First-principles data

compound  space group  system  method  remark  result
Hf(NH₂)₂Cl₂ + NH₃ → Hf(NH₂)₃Cl + HCl (gas-phase protonolysis)  -  -  ωB97X-D3(BJ)  -  entropy of reaction at 298 K and 1 bar -8.1 J/(mol K); zero-point vibrational energy contribution to the heat of reaction -10.2 kJ mol⁻¹
rutile TiO₂, clean (110) surface  -  ordered monolayer of the carboxylic acid C12H24O2 (R-COOH → RCOO* + H*, R = undecyl, H* on a surface anion), 5.23 × 10¹⁴ molecules/cm², 2 per cell  rev-vdW-DF2  this kind of calculation missed its lab check; sensitive to the slab's thickness; such changes were mostly too negative; not every molecule is bonded to the surface; protons moved, so the layer isn't quite the equation's product  ΔΦ (vacuum level shift, no band bending) -2.05 eV
BeTe  F4̄3m  under uniaxial tension along [100], all other stress components relaxed  DFT (r2SCAN)  -  transverse strain perpendicular to the loading direction and to [010] at 1% tensile strain -0.3 %; transverse strain perpendicular to the loading direction and to [010] at 2.5% tensile strain -0.7 %; transverse strain perpendicular to the loading direction and to [010] at 5% tensile strain -1.2 %; transverse strain perpendicular to the loading direction and to [010] at 7.5% tensile strain -1.7 %; transverse strain perpendicular to the loading direction and to [010] at 10% tensile strain -2.1 %; transverse strain perpendicular to the loading direction and to [010] at 12.5% tensile strain -2.5 %
amorphous phase of In-Ga-Zn-O with 2:3:1 cation stoichiometry  -  O atom (bonded to 1 In and 2 Ga; 3.06 Å from the defect) at an O vacancy (charge 0; the missing O was bonded to 2 In, 1 Ga and 1 Zn; nearest metals Zn at 1.6 Å, Ga at 1.7 Å, In at 2.4 Å, In at 2.6 Å and In at 3.5 Å)  HSE06 on r2SCAN geometries  such values missed their lab check; a learned potential made the glass  ¹⁷O QCC (C_Q) 4.86 MHz
amorphous InGaO_x (In/Ga = 2/1)  -  O atom (neighbours Ga at 1.91 Å (which has 4 O), Ga at 1.98 Å (5 O), In at 2.27 Å (6 O), In at 2.40 Å (3 O); 2.51 Å from the defect) at an O vacancy with one H 2.6 Å away (charge -1; as H on metal; the missing O was bonded to 2 In and 1 Ga; the metals nearest to the vacant site are In at 1.4 Å, In at 1.9 Å, Ga at 2.2 Å, In at 3.4 Å and In at 3.4 Å)  HSE06 ΔSCF on r2SCAN geometries  not checked against measurements; a learned potential made the glass; metals trap two of the electrons, and in HSE06 such forms are almost never as stable as charge +1; without the cell's charged background, about 0.2 eV higher per unit of positive charge  O 1s chemical shift in binding energy, referenced to the average of all O sites in the defect-free film 0.29 eV
Si  -  defect pair of a substitutional Au atom and vanadium at an interstitial site, Q = +2, S = 1, pseudo-C2v symmetry  r2SCAN on HSE06 geometries  -  combined contribution of all gold atoms to the net spin magnetisation -0.09 electrons; combined contribution of all silicon atoms to the net spin magnetisation 0.14 electrons; combined contribution of all vanadium atoms to the net spin magnetisation 1.95 electrons
Mo(C6H6) adsorbed on Si-terminated Mo3Si(110) precovered with 17.7 Si per nm²  -  1.35 nm² cell  rev-vdW-DF2  the search may have missed a lower arrangement of the layer  net QTAIM charge on the adsorbate 0.39 e; ΔΦ (after minus before adsorption) -0.80 eV; ω_max of the adsorbate (harmonic) 3117 1/cm
β-Si₃N₄  -  defect pair of a Ge atom occupying a Si lattice site and a Hf atom occupying a Si lattice site (Ge_Si–Hf_Si), total magnetic moment 0 μB for q = 0 and 1 μB for q = -1  DD-r2SCAN  one charge is never the lowest (negative U); the pair isn't bound at some charges; such values missed their lab check  photoluminescence linewidth at 0 K for recombination of a conduction-band electron with the defect in charge state 0 0.50 eV; 0 K emission peak width (FWHM) for capture of a VBM hole by the -1 charge state 0.60 eV
ordered Mg₀.₅Zn₀.₅Se  P4̄m2  Mo at an interstitial site (Moᵢ), ordered alloy  hybrid DFT (HSE06)  a lower state may be missing; a charge may not be stable; this method missed its lab check  minimum stable charge state -1 e
rutile SnO2  P42/mnm  Cr on Sn's site, charge 0, spin 1, about D2h symmetry, nucleus: O with 1 Cr at 1.93 Å and 2 Sn at 2.11 Å, 1.93 Å from the atom with the most spin, mean of 2 alike  DD-PBE0 on HSE06 geometries  -  isotropic hyperfine interaction with the oxygen-17 nucleus 5.19 MHz; ¹⁷O dipolar hyperfine coupling T (A∥ = a_iso + 2T) 3.03 MHz; quadrupolar coupling constant χ of oxygen-17 4.80 MHz; atomic spin population (Voronoi partitioning) -0.044 electrons
product complex of the gas-phase protolysis Ru(CH3)Cp(CO)2 + HI → Ru(CH3)I(CO)2 + CpH  -  total electron spin 0  PW6B95-D3(BJ)//ωB97X-D3(BJ)  not checked against measurements  ΔH(298 K) relative to separated reactants 6.7 kJ mol⁻¹
HF/Ge(100) at a coverage of 3.1 HF per nm² (starting from the clean p(2×2) buckled-dimer surface)  -  recoil ejection of F from the surface, outermost F atom with 1 F-Ge bond to the surface, recoil along the outward surface normal, 1.28 nm² cell, 0 K  RPBE on r2SCAN geometries  the same calculation in r2SCAN missed its lab check on differences between elements' cohesive energies  frozen-geometry removal energy E_rem of neutral F 4.65 eV